{"compound": "gas-phase reaction PH2(NHtBu) → PH + tBuNH2", "method": "r2SCAN-D4//PBE0-D3(BJ)", "remark": "not checked against measurements", "298 K reaction enthalpy [kJ/mol]": 195.7}
{"compound": "single Ru adatom on Ta(110) with W in a quarter of its top layer", "method": "DFT (PBEsol)", "remark": "not checked against measurements; the added element's arrangement is assumed", "hopping diffusion barrier E_hop along the lowest-barrier direction [eV]": 1.030}
{"compound": "amorphous Al2O3 with 7.2 F atoms/nm²", "system": "C atom (bonded to 3 H and Ga, and to Al of the surface) of intact adsorbed GaMe3, θ = 0.90 nm⁻²", "method": "r2SCAN ΔSCF on r2SCAN+rVV10 geometries", "remark": "its lab check passed, but had no case like this; one small patch, and a learned potential made the glass; the surface is metastable, as it has a lower form; at best metastable, as a reacted form is lower; a bond of the surface opens", "carbon 1s ionisation energy referred to the adsorbate-free surface's vacuum level after calibration against a single measured line [eV]": 290.71}
{"compound": "wurtzite GaN containing 41.7 at.% indium relative to total cations", "system": "0 GPa, Ga28In20N48 quasirandom supercell, single configuration", "method": "DFT-LDA", "remark": "not checked against measurements", "lattice constant a [Å]": 3.297, "lattice parameter c [Å]": 5.358}